Computed values

r2SCAN meta-GGA predicts that Li3In2(PO4)3 [P21/c] has a hole mass (along b) of 3.2 m_e.
r2SCAN+U+rVV10 gives VO(SO4)·6H2O [P-1] a volume of 8.6 Å³ per atom.
r2SCAN meta-GGA predicts that LaSr7 [Fm-3m] has a log moment slope with log volume of 0.61 and a hydrostatic bulk modulus of 13.6 GPa.
r2SCAN meta-GGA gives CuPtNi [Imm2] a mean interband ε2 from 800 to 2500 nm of 46.